Relaxed structures from a DFT study of these cases:
- an O vacancy with added 2 F near the interface of amorphous SiO2 on monolayer MoS2
- an O vacancy near the interface of amorphous SiO2 on monolayer MoS2

They can include metastable forms and reference structures, such as a clean host or a free molecule. Learned potentials proposed many of the starting structures, and made any amorphous part.

A periodic cell (F2H8Mo16O85S32Si41), relaxed in r2SCAN+rVV10:
184
Lattice="12.6898 0 0 0 10.9897 0 0 0 22.2049" pbc="T T T"
S 4.041 0.044 1.547
S 2.455 2.796 1.546
S 5.636 2.79 1.546
S 8.808 2.783 1.548
S 11.977 2.788 1.546
S 10.395 5.535 1.549
S 0.867 0.042 1.557
S 7.218 0.042 1.552
S 10.391 0.036 1.554
S 0.873 5.542 1.552
S 4.043 5.535 1.551
S 7.217 5.531 1.55
S 2.463 8.285 1.577
S 5.632 8.286 1.55
S 8.809 8.296 1.555
S 11.967 8.282 1.562
Mo 0.874 1.876 3.106
Mo 4.046 1.879 3.097
Mo 7.22 1.873 3.107
Mo 10.394 1.87 3.107
Mo 2.459 4.623 3.109
Mo 5.63 4.619 3.105
Mo 8.809 4.614 3.102
Mo 11.977 4.62 3.104
Mo 0.867 7.367 3.116
Mo 4.051 7.362 3.11
Mo 7.225 7.367 3.099
Mo 10.385 7.366 3.11
Mo 2.458 10.126 3.115
Mo 5.63 10.122 3.107
Mo 8.802 10.116 3.114
Mo 11.974 10.115 3.117
S 0.87 0.05 4.673
S 7.214 0.047 4.669
S 10.384 0.039 4.666
S 4.045 0.062 4.657
S 2.463 2.789 4.66
S 5.631 2.789 4.662
S 8.808 2.787 4.665
S 11.981 2.794 4.656
S 0.868 5.534 4.67
S 4.047 5.533 4.667
S 7.222 5.534 4.658
S 10.386 5.528 4.656
S 2.461 8.287 4.668
S 5.641 8.28 4.651
S 8.797 8.278 4.664
S 11.969 8.28 4.675
H 4.726 8.789 6.844
H 11.774 6.713 7.192
F 11.131 1.459 7.26
O 4.516 9.563 7.376
F 1.078 2.989 7.748
O 10.746 3.976 7.708
O 10.968 6.646 7.715
H 10.156 8.232 7.668
O 9.627 9.048 7.696
O 7.139 9.816 7.923
O 8.882 2.158 8.347
Si 10.454 2.481 8.252
Si 5.624 10.079 8.428
Si 10.758 5.311 8.627
O 5.326 0.653 8.696
Si 8.366 9.073 8.685
O 3.144 2.103 8.981
Si 1.585 2.41 9.127
H 8.541 1.897 9.21
O 7.915 7.598 9.173
O 9.3 5.403 9.311
O 0.763 1.044 9.465
O 5.559 3.105 9.504
O 6.568 5.429 9.536
Si 4.622 1.8 9.565
O 11.207 2.356 9.691
O 11.963 5.212 9.695
O 5.527 9.293 9.836
Si 7.972 6.16 9.856
O 8.682 9.883 10.05
Si 12.074 1.145 10.324
O 1.237 3.498 10.278
Si 5.513 4.494 10.319
O 4.002 5.052 10.274
O 11.138 10.812 10.324
O 1.63 6.081 10.416
Si 0.534 4.911 10.644
O 3.737 7.59 10.678
Si 3.116 6.164 11.034
Si 4.547 8.909 11.039
Si 9.656 10.718 10.985
O 9.016 1.239 11.105
O 4.508 1.47 11.145
O 3.468 10.09 11.294
O 8.055 6.095 11.477
O 12.491 1.47 11.858
O 5.836 4.369 11.91
O 10.519 5.981 11.999
Si 3.762 0.451 12.144
O 9.107 3.661 12.161
O 0.142 4.985 12.233
Si 8.57 2.147 12.384
Si 9.111 5.284 12.383
O 5.474 8.72 12.36
O 0.722 10.051 12.442
O 6.953 2.14 12.461
O 9.722 10.098 12.488
O 2.366 1.113 12.604
O 3.082 5.946 12.65
O 12.505 7.593 12.732
Si 0.829 0.648 12.793
Si 11.861 6.12 12.888
Si 6.03 3.303 13.1
O 4.742 0.027 13.367
Si 0.671 8.767 13.424
Si 5.794 9.789 13.54
O 7.304 10.337 13.484
O 9.084 1.322 13.699
O 4.635 2.776 13.736
O 2.189 8.224 13.672
Si 8.86 10.687 13.747
O 8.872 5.539 13.949
Si 2.751 6.738 14.023
O 0.404 0.88 14.328
O 6.848 3.922 14.363
O 11.412 5.959 14.442
O 0.023 9.297 14.828
O 1.572 6.02 14.901
O 4.12 6.828 14.9
O 5.596 9.049 14.95
Si 9.916 6.007 15.084
O 9.359 10.052 15.127
Si 4.044 2.862 15.249
O 2.802 3.86 15.245
O 9.339 7.448 15.528
Si 0.238 10.763 15.502
O 3.552 1.412 15.748
Si 4.818 7.948 15.834
Si 6.749 3.684 15.964
Si 1.774 4.839 15.999
Si 9.251 8.889 16.243
O 5.173 3.443 16.268
O 9.937 4.983 16.333
O 11.723 0.269 16.417
O 7.577 2.354 16.413
O 1.593 10.732 16.379
O 0.479 3.955 16.458
O 3.665 8.711 16.679
O 7.372 4.917 16.819
Si 2.632 0.839 16.945
O 5.907 7.374 16.909
O 7.86 9.118 17.07
O 10.536 8.934 17.204
O 2.398 5.468 17.363
Si 8.851 4.9 17.533
O 9.571 1.089 17.573
O 1.841 2.043 17.674
Si 11.141 0.838 17.806
Si 8.341 2.087 17.833
Si 0.572 3.054 17.832
Si 6.668 8.404 17.935
O 3.578 0.07 18
Si 3.845 9.465 18.106
O 11.925 2.215 18.161
O 8.946 3.509 18.351
O 9.16 6.14 18.492
O 5.443 9.348 18.497
O 12.675 8.5 18.694
Si 11.164 9.092 18.686
H 6.768 0.78 18.79
O 7.325 1.544 18.964
O 0.934 4.074 19.036
Si 2.072 5.247 18.956
O 11.287 10.697 18.968
O 2.733 8.833 19.09
O 7.404 7.826 19.252
H 3.903 4.079 19.511
O 1.508 6.59 19.619
Si 8.884 7.247 19.642
Si 1.314 8.193 19.591
O 10.104 8.329 19.662
O 3.415 4.863 19.77
O 0.949 8.8 21.038
O 8.852 6.613 21.119
H 8.075 6.131 21.417
H 1.606 8.731 21.742

A periodic cell (F2H8Mo16O85S32Si41), relaxed in r2SCAN+rVV10:
184
Lattice="12.6898 0 0 0 10.9897 0 0 0 22.2049" pbc="T T T"
S 2.478 2.672 1.547
S 5.659 2.667 1.545
S 8.832 2.659 1.548
S 12.001 2.663 1.547
S 10.418 5.411 1.549
S 4.066 10.908 1.545
S 0.897 5.415 1.552
S 4.068 5.411 1.552
S 7.242 5.409 1.551
S 2.489 8.158 1.576
S 5.658 8.16 1.553
S 8.832 8.17 1.558
S 11.992 8.154 1.56
S 0.893 10.91 1.555
S 7.241 10.907 1.55
S 10.415 10.901 1.551
Mo 7.243 1.749 3.105
Mo 10.418 1.747 3.107
Mo 0.896 1.752 3.108
Mo 4.07 1.754 3.095
Mo 2.483 4.498 3.111
Mo 5.654 4.495 3.106
Mo 8.832 4.49 3.103
Mo 12.002 4.493 3.104
Mo 0.893 7.24 3.115
Mo 4.075 7.237 3.112
Mo 7.25 7.243 3.104
Mo 10.41 7.241 3.111
Mo 2.483 10.001 3.113
Mo 5.653 9.997 3.107
Mo 8.825 9.99 3.112
Mo 12.001 9.989 3.111
S 2.487 2.663 4.661
S 5.654 2.663 4.661
S 8.831 2.662 4.664
S 12.002 2.667 4.661
S 0.892 5.408 4.671
S 4.072 5.407 4.668
S 7.246 5.408 4.66
S 10.411 5.403 4.655
S 2.485 8.162 4.668
S 5.664 8.156 4.654
S 8.824 8.156 4.67
S 11.996 8.156 4.671
S 0.895 10.913 4.671
S 4.067 10.927 4.655
S 7.237 10.912 4.667
S 10.411 10.902 4.655
H 4.889 8.75 6.893
H 11.687 6.7 7.08
O 10.856 1.316 7.346
H 10.485 0.426 7.412
O 4.638 9.546 7.373
O 10.909 6.647 7.647
F 1.067 3.035 7.722
O 10.752 3.952 7.714
H 10.22 8.4 7.684
O 9.703 9.218 7.78
O 7.219 9.936 8.017
Si 10.378 2.501 8.324
Si 5.673 10.13 8.464
F 8.819 2.418 8.554
Si 10.75 5.323 8.591
O 5.286 0.688 8.691
Si 8.415 9.131 8.757
O 3.114 2.133 8.975
Si 1.559 2.465 9.11
O 7.967 7.616 9.092
O 9.295 5.4 9.283
O 0.713 1.118 9.456
O 5.521 3.16 9.465
O 6.559 5.48 9.498
Si 4.598 1.849 9.556
O 11.969 5.287 9.648
O 11.142 2.421 9.761
Si 7.977 6.184 9.812
O 5.564 9.344 9.871
O 1.225 3.567 10.249
O 8.732 9.817 10.183
Si 5.506 4.543 10.289
O 3.999 5.116 10.258
Si 12.048 1.215 10.354
O 1.632 6.15 10.398
O 11.144 10.858 10.364
Si 0.529 4.984 10.613
O 3.746 7.65 10.677
Si 3.116 6.225 11.023
O 4.496 1.536 11.14
Si 4.561 8.961 11.058
Si 9.681 10.74 11.07
O 9.03 1.24 11.167
O 3.484 10.147 11.3
O 8.05 6.139 11.433
O 12.505 1.54 11.875
O 5.837 4.41 11.879
O 10.505 6.024 11.966
Si 3.772 0.51 12.149
O 9.089 3.705 12.167
O 0.133 5.054 12.201
Si 8.56 2.185 12.394
Si 9.096 5.33 12.356
O 5.47 8.761 12.389
O 0.72 10.11 12.441
O 6.941 2.178 12.457
O 2.375 1.159 12.624
O 3.077 5.999 12.638
O 9.777 10.153 12.585
O 12.486 7.657 12.705
Si 0.834 0.703 12.805
Si 11.844 6.181 12.856
Si 6.024 3.352 13.079
O 4.765 0.09 13.364
Si 0.656 8.819 13.412
O 7.319 10.366 13.502
Si 5.802 9.841 13.558
O 9.052 1.393 13.744
O 4.624 2.833 13.718
O 2.172 8.268 13.661
Si 8.862 10.755 13.802
O 8.849 5.624 13.916
Si 2.741 6.787 14.012
O 0.4 0.926 14.34
O 6.837 3.978 14.343
O 11.394 6.025 14.41
O 0.013 9.34 14.822
O 1.565 6.061 14.888
O 4.109 6.885 14.891
O 5.579 9.114 14.973
Si 9.898 6.08 15.052
Si 4.038 2.908 15.232
O 2.788 3.897 15.234
O 9.332 10.141 15.201
O 9.328 7.521 15.507
Si 0.237 10.8 15.505
O 3.557 1.455 15.735
Si 4.803 7.995 15.84
Si 6.741 3.739 15.943
Si 1.765 4.881 15.986
O 5.166 3.495 16.251
O 9.921 5.048 16.294
Si 9.235 8.937 16.27
O 11.73 0.293 16.437
O 7.572 2.413 16.401
O 1.601 10.766 16.37
O 0.471 3.999 16.455
O 3.646 8.742 16.693
O 7.36 4.975 16.797
Si 2.636 0.88 16.932
O 5.888 7.412 16.915
O 7.847 9.142 17.108
O 10.522 8.959 17.23
O 2.395 5.512 17.347
Si 8.843 4.966 17.501
O 9.573 1.155 17.563
O 1.841 2.083 17.657
Si 11.135 0.882 17.812
Si 8.343 2.155 17.817
Si 0.574 3.094 17.825
O 3.581 0.113 17.991
Si 6.644 8.428 17.957
Si 3.828 9.506 18.114
O 11.931 2.254 18.166
O 8.949 3.58 18.326
O 9.154 6.214 18.452
O 5.421 9.373 18.518
O 12.648 8.55 18.737
Si 11.136 9.137 18.713
H 6.775 0.855 18.787
Si 2.075 5.292 18.94
O 7.331 1.619 18.957
O 0.945 4.112 19.029
O 11.253 10.745 18.984
O 2.707 8.896 19.101
O 7.372 7.84 19.277
H 3.936 4.16 19.463
O 1.503 6.632 19.605
Si 8.866 7.277 19.639
Si 1.3 8.233 19.607
O 3.424 4.92 19.75
O 10.069 8.378 19.688
O 8.854 6.59 21.095
O 0.957 8.81 21.073
H 8.089 6.076 21.37
H 1.631 8.723 21.759

A periodic cell (F2H8Mo16O85S32Si41), relaxed in r2SCAN+rVV10:
184
Lattice="12.6898 0 0 0 10.9897 0 0 0 22.2049" pbc="T T T"
S 4.048 0.069 1.544
S 7.225 0.067 1.548
S 2.461 2.821 1.544
S 5.642 2.816 1.543
S 8.815 2.808 1.545
S 11.983 2.813 1.544
S 0.879 5.567 1.549
S 4.049 5.56 1.548
S 7.223 5.555 1.548
S 10.402 5.56 1.547
S 5.638 8.312 1.546
S 8.816 8.321 1.55
S 0.874 0.067 1.554
S 10.398 0.061 1.551
S 2.469 8.311 1.575
S 11.974 8.307 1.559
Mo 0.88 1.901 3.104
Mo 4.053 1.904 3.094
Mo 7.226 1.899 3.104
Mo 10.4 1.895 3.104
Mo 2.466 4.648 3.107
Mo 5.636 4.644 3.103
Mo 8.816 4.64 3.099
Mo 11.984 4.645 3.101
Mo 0.873 7.392 3.113
Mo 4.057 7.388 3.106
Mo 7.232 7.393 3.094
Mo 10.392 7.391 3.107
Mo 5.636 10.147 3.103
Mo 8.808 10.14 3.11
Mo 11.981 10.14 3.114
Mo 2.465 10.152 3.113
S 5.649 8.305 4.647
S 0.877 0.075 4.67
S 4.052 0.087 4.654
S 7.22 0.072 4.665
S 10.389 0.063 4.662
S 2.469 2.814 4.658
S 5.637 2.814 4.659
S 8.815 2.811 4.662
S 11.987 2.819 4.653
S 0.874 5.559 4.668
S 4.054 5.559 4.664
S 7.228 5.559 4.654
S 10.393 5.554 4.654
S 2.467 8.312 4.664
S 8.803 8.304 4.66
S 11.975 8.305 4.672
H 4.707 8.79 6.843
H 11.773 6.707 7.196
F 11.137 1.456 7.257
O 4.51 9.574 7.366
F 1.08 2.978 7.749
O 10.745 3.97 7.707
O 10.967 6.64 7.719
H 10.156 8.226 7.672
O 9.625 9.041 7.698
O 7.136 9.806 7.921
Si 10.456 2.474 8.249
O 8.884 2.147 8.341
Si 5.621 10.071 8.425
Si 10.755 5.303 8.63
O 5.329 0.644 8.707
Si 8.362 9.066 8.684
O 3.143 2.088 8.985
Si 1.583 2.398 9.128
H 8.542 1.887 9.205
O 7.913 7.591 9.174
O 9.297 5.395 9.313
O 0.76 1.032 9.464
O 5.555 3.099 9.505
O 6.566 5.422 9.539
Si 4.621 1.792 9.57
O 11.206 2.347 9.689
O 11.96 5.2 9.698
O 5.517 9.269 9.824
Si 7.97 6.152 9.858
O 8.675 9.877 10.05
Si 12.071 1.134 10.323
O 1.235 3.486 10.28
Si 5.511 4.487 10.321
O 4 5.049 10.276
O 11.134 10.803 10.322
O 1.625 6.069 10.419
Si 0.53 4.899 10.647
O 3.723 7.586 10.687
Si 3.111 6.156 11.039
Si 4.542 8.902 11.035
Si 9.652 10.71 10.984
O 9.013 1.232 11.104
O 4.508 1.469 11.152
O 3.47 10.089 11.288
O 8.053 6.089 11.48
O 12.488 1.457 11.857
O 5.832 4.361 11.913
O 10.517 5.973 12.001
Si 3.761 0.446 12.146
O 9.105 3.653 12.16
O 0.138 4.972 12.236
Si 8.568 2.139 12.384
Si 9.109 5.275 12.384
O 5.476 8.716 12.353
O 0.722 10.04 12.443
O 6.951 2.132 12.464
O 9.719 10.089 12.486
O 2.363 1.104 12.604
O 3.076 5.933 12.653
O 12.506 7.581 12.735
Si 0.827 0.637 12.793
Si 11.859 6.109 12.89
Si 6.027 3.295 13.103
O 4.739 0.018 13.369
Si 0.67 8.757 13.426
Si 5.793 9.781 13.538
O 7.302 10.331 13.483
O 9.084 1.314 13.698
O 4.632 2.767 13.74
O 2.189 8.214 13.675
Si 8.858 10.679 13.746
O 8.87 5.527 13.951
Si 2.748 6.727 14.026
O 0.401 0.87 14.328
O 6.845 3.913 14.366
O 11.41 5.948 14.444
O 0.022 9.288 14.83
O 1.569 6.011 14.906
O 4.119 6.817 14.901
O 5.599 9.034 14.944
Si 9.914 5.997 15.086
O 9.357 10.043 15.126
Si 4.042 2.852 15.253
O 2.805 3.856 15.253
O 9.337 7.439 15.526
Si 0.234 10.754 15.503
O 3.545 1.403 15.749
Si 4.818 7.938 15.832
Si 6.749 3.672 15.966
Si 1.773 4.831 16.005
Si 9.249 8.88 16.242
O 5.175 3.427 16.273
O 9.935 4.974 16.335
O 11.716 0.261 16.414
O 7.581 2.344 16.414
O 1.585 10.725 16.384
O 0.479 3.945 16.462
O 3.666 8.705 16.673
O 7.37 4.906 16.822
Si 2.627 0.831 16.949
O 5.906 7.365 16.909
O 7.858 9.108 17.069
O 10.535 8.925 17.203
O 2.393 5.462 17.37
Si 8.849 4.891 17.536
O 9.568 1.077 17.582
O 1.84 2.035 17.68
Si 11.139 0.827 17.807
Si 8.34 2.078 17.836
Si 0.57 3.044 17.836
Si 6.666 8.395 17.934
O 3.575 0.06 18.002
Si 3.844 9.455 18.103
O 11.924 2.204 18.162
O 8.946 3.5 18.353
O 9.158 6.131 18.494
O 5.441 9.339 18.495
O 12.673 8.483 18.691
Si 11.164 9.079 18.684
H 6.764 0.775 18.793
O 7.319 1.539 18.965
O 0.929 4.065 19.041
Si 2.068 5.237 18.963
O 11.292 10.684 18.967
O 2.733 8.818 19.084
O 7.403 7.819 19.252
H 3.895 4.062 19.517
O 1.507 6.58 19.63
Si 8.882 7.239 19.643
Si 1.313 8.182 19.59
O 10.103 8.32 19.661
O 3.411 4.85 19.775
O 0.949 8.801 21.033
O 8.85 6.608 21.121
H 8.071 6.132 21.423
H 1.607 8.738 21.737

A periodic cell (F2H8Mo16O85S32Si41), relaxed in r2SCAN+rVV10:
184
Lattice="12.6898 0 0 0 10.9897 0 0 0 22.2049" pbc="T T T"
S 2.458 2.667 1.541
S 5.64 2.663 1.539
S 8.813 2.655 1.543
S 11.981 2.659 1.541
S 0.878 5.41 1.546
S 4.048 5.406 1.546
S 7.223 5.405 1.546
S 10.399 5.406 1.544
S 5.638 8.155 1.547
S 0.873 10.906 1.55
S 4.046 10.903 1.539
S 7.222 10.902 1.546
S 10.395 10.897 1.547
S 11.973 8.15 1.554
S 2.47 8.153 1.57
S 8.813 8.166 1.554
Mo 0.877 1.747 3.102
Mo 4.05 1.75 3.089
Mo 7.224 1.745 3.1
Mo 10.398 1.743 3.102
Mo 2.464 4.493 3.105
Mo 5.635 4.49 3.101
Mo 8.813 4.486 3.097
Mo 11.982 4.489 3.099
Mo 0.873 7.236 3.109
Mo 4.056 7.233 3.107
Mo 7.231 7.239 3.099
Mo 10.391 7.236 3.106
Mo 2.463 9.996 3.107
Mo 5.633 9.993 3.101
Mo 8.806 9.986 3.108
Mo 11.982 9.984 3.106
S 10.392 5.399 4.65
S 5.645 8.152 4.649
S 4.047 10.922 4.648
S 2.468 2.659 4.655
S 5.635 2.659 4.656
S 8.812 2.657 4.659
S 11.983 2.662 4.656
S 0.873 5.404 4.665
S 4.052 5.403 4.663
S 7.227 5.403 4.655
S 2.466 8.158 4.662
S 8.805 8.151 4.665
S 11.977 8.151 4.666
S 0.876 10.909 4.665
S 7.217 10.908 4.662
S 10.392 10.898 4.65
H 4.889 8.77 6.885
H 11.68 6.712 7.069
O 10.849 1.328 7.341
H 10.478 0.438 7.407
O 4.64 9.569 7.362
O 10.904 6.66 7.64
F 1.063 3.049 7.716
O 10.747 3.965 7.707
H 10.219 8.417 7.68
O 9.703 9.235 7.778
O 7.219 9.955 8.014
Si 10.373 2.514 8.318
Si 5.672 10.148 8.459
F 8.814 2.432 8.55
Si 10.745 5.337 8.584
O 5.286 0.704 8.692
Si 8.414 9.147 8.754
O 3.111 2.148 8.97
Si 1.556 2.479 9.104
O 7.965 7.632 9.086
O 9.29 5.414 9.276
O 0.71 1.133 9.451
O 5.516 3.179 9.458
O 6.555 5.498 9.492
Si 4.595 1.867 9.552
O 11.964 5.3 9.641
O 11.139 2.436 9.755
Si 7.974 6.201 9.806
O 5.559 9.354 9.862
O 1.222 3.582 10.244
O 8.73 9.832 10.181
Si 12.045 1.23 10.348
Si 5.502 4.562 10.283
O 3.995 5.137 10.252
O 1.626 6.166 10.392
O 11.142 10.873 10.361
Si 0.524 4.999 10.607
O 3.735 7.671 10.675
Si 3.11 6.243 11.018
O 4.493 1.558 11.137
Si 4.556 8.979 11.051
Si 9.679 10.757 11.067
O 9.028 1.257 11.163
O 3.483 10.169 11.291
O 8.046 6.155 11.427
O 12.502 1.557 11.87
O 5.832 4.428 11.873
O 10.502 6.043 11.959
Si 3.77 0.53 12.145
O 9.088 3.722 12.162
O 0.127 5.069 12.194
Si 8.557 2.203 12.389
Si 9.093 5.347 12.35
O 5.466 8.78 12.381
O 0.718 10.128 12.436
O 6.938 2.196 12.452
O 2.371 1.177 12.62
O 3.071 6.015 12.633
O 9.775 10.171 12.583
O 12.484 7.674 12.699
Si 0.831 0.721 12.8
Si 11.84 6.198 12.849
Si 6.02 3.369 13.072
O 4.761 0.107 13.359
Si 0.653 8.836 13.407
O 7.315 10.384 13.496
Si 5.799 9.858 13.552
O 9.049 1.411 13.74
O 4.621 2.851 13.713
O 2.169 8.286 13.656
Si 8.858 10.774 13.797
O 8.846 5.642 13.909
Si 2.737 6.803 14.007
O 0.395 0.944 14.335
O 6.833 3.997 14.337
O 11.391 6.044 14.404
O 0.01 9.358 14.816
O 1.56 6.079 14.883
O 4.106 6.902 14.886
Si 9.895 6.098 15.045
O 5.578 9.129 14.966
Si 4.035 2.926 15.228
O 2.785 3.915 15.229
O 9.327 10.159 15.197
O 9.325 7.54 15.501
Si 0.233 10.817 15.5
O 3.553 1.473 15.731
Si 4.8 8.013 15.834
Si 6.738 3.758 15.936
Si 1.762 4.898 15.981
O 5.163 3.513 16.245
O 9.918 5.066 16.288
Si 9.23 8.955 16.265
O 11.726 0.31 16.432
O 7.57 2.432 16.394
O 0.468 4.016 16.45
O 1.596 10.784 16.364
O 3.643 8.761 16.685
O 7.357 4.994 16.791
Si 2.632 0.897 16.927
O 5.884 7.429 16.91
O 7.842 9.158 17.103
O 10.517 8.976 17.226
O 2.39 5.53 17.343
Si 8.84 4.984 17.494
O 9.569 1.172 17.559
O 1.838 2.1 17.652
Si 11.131 0.899 17.807
Si 8.34 2.174 17.811
Si 0.571 3.111 17.82
O 3.577 0.131 17.987
Si 6.64 8.445 17.952
Si 3.824 9.523 18.108
O 11.927 2.271 18.16
O 8.946 3.599 18.32
O 9.151 6.233 18.444
O 5.416 9.389 18.513
O 12.643 8.567 18.731
Si 11.132 9.154 18.708
H 6.771 0.875 18.78
Si 2.071 5.31 18.936
O 7.326 1.64 18.95
O 0.941 4.129 19.024
O 11.249 10.762 18.979
O 2.702 8.911 19.093
O 7.368 7.857 19.272
H 3.93 4.176 19.46
O 1.498 6.649 19.602
Si 8.862 7.294 19.634
Si 1.295 8.25 19.601
O 3.42 4.938 19.745
O 10.065 8.395 19.684
O 8.85 6.604 21.087
O 0.953 8.829 21.067
H 8.088 6.084 21.359
H 1.623 8.736 21.754

A periodic cell (F2H8Mo16O85S32Si41), relaxed in HSE06+D3(BJ):
184
Lattice="12.6898 0 0 0 10.9897 0 0 0 22.2049" pbc="T T T"
S 2.405 2.723 1.553
S 5.588 2.718 1.553
S 8.76 2.71 1.556
S 11.928 2.714 1.554
S 0.824 5.464 1.56
S 3.996 5.461 1.56
S 7.171 5.459 1.56
S 10.348 5.46 1.559
S 2.417 8.208 1.586
S 5.586 8.21 1.561
S 8.761 8.22 1.565
S 11.921 8.205 1.565
S 0.82 10.96 1.561
S 3.994 10.959 1.552
S 7.169 10.958 1.558
S 10.342 10.952 1.559
Mo 0.824 1.802 3.094
Mo 3.998 1.805 3.082
Mo 7.172 1.8 3.094
Mo 10.345 1.798 3.095
Mo 2.411 4.548 3.098
Mo 5.583 4.545 3.095
Mo 8.76 4.541 3.092
Mo 11.93 4.544 3.094
Mo 0.82 7.291 3.101
Mo 4.003 7.286 3.1
Mo 7.179 7.293 3.092
Mo 10.339 7.292 3.098
Mo 5.58 10.049 3.093
Mo 8.752 10.04 3.099
Mo 11.929 10.039 3.098
Mo 2.41 10.052 3.099
S 2.415 2.713 4.627
S 5.582 2.713 4.629
S 8.759 2.712 4.632
S 11.931 2.717 4.627
S 0.82 5.459 4.638
S 3.999 5.457 4.637
S 7.175 5.459 4.629
S 10.339 5.454 4.625
S 2.412 8.213 4.633
S 5.592 8.206 4.618
S 8.753 8.207 4.636
S 11.925 8.207 4.637
S 0.823 10.963 4.637
S 3.993 10.978 4.62
S 7.165 10.962 4.633
S 10.338 10.951 4.621
H 4.913 8.878 6.754
H 11.734 6.691 7.096
H 10.5 0.451 7.34
O 10.883 1.332 7.307
O 4.643 9.618 7.303
O 10.948 6.637 7.644
F 1.149 3.013 7.702
O 10.764 3.953 7.719
H 10.199 8.335 7.689
O 9.69 9.156 7.776
O 7.212 9.898 7.999
Si 10.396 2.493 8.303
Si 5.669 10.126 8.434
F 8.839 2.394 8.518
Si 10.77 5.322 8.591
O 5.331 0.682 8.729
Si 8.408 9.111 8.755
O 3.135 2.09 9.019
Si 1.584 2.439 9.103
O 7.961 7.612 9.147
O 9.317 5.416 9.277
O 0.717 1.103 9.424
O 5.528 3.15 9.498
O 6.59 5.449 9.525
Si 4.624 1.83 9.59
O 11.985 5.279 9.647
O 11.151 2.39 9.739
Si 7.997 6.171 9.835
O 5.508 9.284 9.797
O 1.224 3.545 10.229
O 8.727 9.85 10.151
Si 12.062 1.191 10.334
Si 5.529 4.53 10.321
O 4.034 5.122 10.284
O 1.656 6.116 10.397
O 11.149 10.844 10.364
Si 0.544 4.962 10.606
O 3.733 7.641 10.742
Si 3.126 6.204 11.05
Si 4.57 8.953 11.043
Si 9.682 10.739 11.058
O 9.047 1.241 11.177
O 4.527 1.517 11.172
O 3.508 10.142 11.301
O 8.079 6.104 11.452
O 12.54 1.504 11.848
O 5.851 4.393 11.909
O 10.527 6.014 11.976
Si 3.791 0.491 12.166
O 9.14 3.688 12.196
O 0.146 5.036 12.19
O 5.538 8.79 12.333
Si 8.598 2.176 12.415
Si 9.131 5.31 12.376
O 6.984 2.188 12.498
O 0.757 10.079 12.451
O 2.393 1.132 12.638
O 9.762 10.128 12.562
O 3.066 5.955 12.656
O 12.503 7.639 12.716
Si 0.852 0.674 12.797
Si 11.867 6.162 12.856
Si 6.058 3.351 13.116
O 4.77 0.059 13.383
Si 0.679 8.793 13.423
Si 5.828 9.828 13.544
O 7.332 10.378 13.528
O 9.099 1.368 13.748
O 2.179 8.22 13.685
O 4.673 2.821 13.767
Si 8.883 10.737 13.797
O 8.889 5.607 13.932
Si 2.75 6.743 14.031
O 0.388 0.906 14.319
O 6.866 3.991 14.373
O 11.429 5.997 14.409
O 0.042 9.327 14.826
O 1.595 6.015 14.925
O 4.129 6.845 14.886
O 5.602 9.056 14.929
Si 9.941 6.062 15.061
O 9.367 10.11 15.183
Si 4.096 2.898 15.281
O 2.834 3.866 15.285
O 9.38 7.504 15.51
Si 0.273 10.789 15.494
O 3.64 1.447 15.798
Si 4.83 7.96 15.817
Si 6.788 3.74 15.969
Si 1.802 4.844 16.026
O 5.219 3.501 16.289
O 9.97 5.044 16.311
Si 9.261 8.919 16.261
O 1.658 10.767 16.313
O 7.616 2.409 16.41
O 11.792 0.27 16.46
O 0.516 3.956 16.492
O 3.683 8.714 16.669
O 7.419 4.963 16.829
Si 2.679 0.848 16.945
O 5.917 7.382 16.888
O 7.861 9.116 17.076
O 10.529 8.953 17.242
O 2.418 5.481 17.387
O 9.621 1.136 17.55
Si 8.903 4.944 17.522
O 1.871 2.029 17.684
Si 11.176 0.856 17.823
Si 8.397 2.136 17.814
Si 0.618 3.049 17.857
Si 6.671 8.395 17.93
O 3.587 0.051 18.01
Si 3.85 9.448 18.103
O 11.971 2.219 18.194
O 9.013 3.551 18.328
O 9.215 6.167 18.497
O 5.442 9.32 18.506
O 12.664 8.528 18.735
Si 11.155 9.116 18.718
H 6.831 0.839 18.786
O 7.392 1.595 18.957
Si 2.092 5.265 18.975
O 11.274 10.72 18.994
O 0.994 4.059 19.063
O 2.729 8.812 19.071
O 7.411 7.807 19.239
H 3.972 4.182 19.522
O 1.479 6.593 19.623
Si 8.894 7.256 19.647
Si 1.313 8.197 19.602
O 10.095 8.356 19.695
O 3.443 4.93 19.796
O 8.841 6.608 21.116
O 0.997 8.801 21.059
H 8.066 6.115 21.389
H 1.651 8.676 21.753
